Q: What does r2SCAN+rVV10 give for an inhibitor layer of isopropanol (bound by iPrOH → C3H7O* + ½ H2) on TiN (100), bare (1.78 nm² cell, 0.6 molecules per nm²) (remark: its electronic state is in doubt)?
A: The average length of the O–Ti bonds anchoring the molecules to the surface is 1.83 Å, the mean Bader charge of the largest adsorbed fragment of a molecule is -0.61 e and the Δμ$_{z}$ of the cell relative to the uninhibited surface, with z along the outward normal and positive meaning positive end outward is 0.02 e Å.